Computed values

Formula; Symmetry; Theory; Remark; Mean electron mass [m_e]
rhombohedral HgNiF₆; R3̄; LDA+U; doubtful; 2.25
tetragonal Cd₃BeSe₄; I4̄2m; LAK; -; 0.16
cubic Sr₃SbBr₃; Pm3̄m; r2SCAN; -; 0.41
trigonal Zn₂BeSeTe₂; P3m1; PBEsol+D3; -; 0.13
trigonal AlLa₃S₆; P3m1; PBEsol; -; 1.23
In2AlGa3P6; P1; PBEsol; -; 0.11
rhombohedral In₂CdGeO₆; R3̄; r2SCAN; -; 0.20
Sr5CaAs4P2; Amm2; HISS+SOC; -; 0.21
trigonal Hg₂BeSTe₂; P3m1; HSE06; -; 0.06
monoclinic MgAs₂O₆; C2/m; HSE12s+SOC; -; 0.44
tetragonal Ca₂LiPO; P4/mmm; r²SCAN+D3(BJ); -; 0.24
orthorhombic Pb₄SrSe₂S₃; Immm; GAM; doubtful; 0.42